First-principles data

crystal & system & functional & remark & result \\
\hline
Cl on N's site beside a vacancy of N in free-standing monolayer h-BN & - & DFT-HSE06 & the conduction band edge is a weakly bound state; such values missed their lab check & transition level below conduction band (+2/+1) 7.11 eV; transition level below conduction band (+1/0) 4.36 eV; transition level below conduction band (0/-1) 2.06 eV \\
fluorine substituting for oxygen in amorphous gallium zinc oxide with Ga:Zn = 5:1 & 3-fold O site, pre-defect distances 1.84/1.86 Å to Ga and 2.03 Å to Zn & HSE06 (relaxed in HSE06) & a learned potential made the glass; not checked against measurements; one site in one model; one of its charges may have a lower form; the ion has left its site, so it's more like an interstitial near a neutral vacancy; it settled at another place or with other bonds & transition level below conduction band (+1/-1) 0.08 eV \\
O_i in a melt-quenched a-InGaZnO$_4$ model, dT/dt = -270 K/ps during the quench & at a site where it sits at charge 0 as a peroxide ion, one O bonded to In at 2.15 and 2.21 Å and Zn at 2.36 Å, the other O to Zn at 1.99 and 2.12 Å & DD-PBE0 & a learned potential made the glass; not checked against measurements, and a related check on crystals missed; a single hole may be bound too weakly; one site in one model; a lower form of another sort isn't counted & transition level below conduction band (0/-1) 0.77 eV; transition level below conduction band (-1/-2) 1.85 eV; transition level above valence band (0/-1) 2.73 eV; transition level above valence band (-1/-2) 1.65 eV \\
interstitial H in amorphous In-Sn-O with an In/Sn atomic ratio of 9/1 & average over samples & HSE06 (relaxed in HSE06) & a learned potential made the glass; not checked against measurements; the RPA puts such levels lower in energy & transition level below conduction band (+1/-1, between each charge's most stable site, counting only the hydride at -1) -1.43 eV \\
Cl on O's site in amorphous Ga2O3 & at an O site originally bonded to Ga at 1.90 Å, Ga at 1.90 Å, Ga at 1.98 Å & DD-PBE0 & a learned potential made the glass; not checked against measurements; one site in one model; one of its charges may have a lower form & transition level below conduction band (+1/-1) 0.26 eV \\
interstitial H in amorphous In2O3 (in cells of 150 atoms) & 150-atom sample no. 6 & DFT-HSE06 & a learned potential made the glass; not checked against measurements; the RPA puts such levels lower in energy & transition level below conduction band (+1/-1, between each charge's most stable site, counting only the hydride at -1) -1.38 eV \\
interstitial H in amorphous In-Ga-Sn-Zn oxide (In:Ga:Sn:Zn = 2:1:1:2) & mean over sites & HISS & a learned potential made the glass; not checked against measurements & transition level below conduction band (+1/-1, counting only the hydride at -1) -0.69 eV \\
self-trapped holes (a peroxide at charge +2) in amorphous In-Ga-Zn oxide (In:Ga:Zn = 1:1:2) & VBM O site, atoms within a few Å, initial coordination Zn at 1.95 and 2.02 Å and In at 2.12 and 2.35 Å & HISS & a learned potential made the glass; not checked against measurements, and a related check on crystals missed; one site in one model & transition level below conduction band (+2/0) 2.08 eV; transition level above valence band (+2/0) 1.43 eV \\
In on Mo's site in free-standing monolayer 2H-MoS2 & - & rev-vdW-DF2 & such values missed their lab check & transition level below conduction band (-1/-2) -0.23 eV \\
chlorine substituting for oxygen in amorphous indium gallium oxide with In:Ga = 1:5 & at an O site with original Ga–O bond lengths of 1.83, 1.95 and 1.95 Å & HSE06 (relaxed in HSE06) & a learned potential made the glass; not checked against measurements; one site in one model; one of its charges may have a lower form; includes a lasting rearrangement of the glass & transition level below conduction band (+1/-1) -0.53 eV \\
interstitial O in amorphous In-Ga-Zn oxide (In:Ga:Zn = 4:1:1) & at a site where it rests at charge 0 as a peroxide ion, with O bonded to In at 2.15 Å, In at 2.37 Å, and O bonded to In at 2.15 Å, In at 2.28 Å, In at 2.38 Å & DFT-HSE06 & a learned potential made the glass; not checked against measurements, and a related check on crystals missed; the RPA puts such levels lower in energy; one site in one model; includes a lasting rearrangement of the glass & transition level below conduction band (0/-2) 0.80 eV \\
self-trapped holes (a peroxide at charge +2) in amorphous In-Zn oxide (In:Zn = 5:1) & within a few angstroms of a valence-band-edge oxygen atom, originally with indium neighbors at 2.16, 2.16, 2.25 and 2.49 Å & DFT-r2SCAN & a learned potential made the glass; not checked against measurements, and a related check on crystals missed; a single hole may be bound too weakly; one site in one model; the holes would rather be in the valence band & transition level below conduction band (+1/0) 1.07 eV; transition level above valence band (+1/0) -0.03 eV \\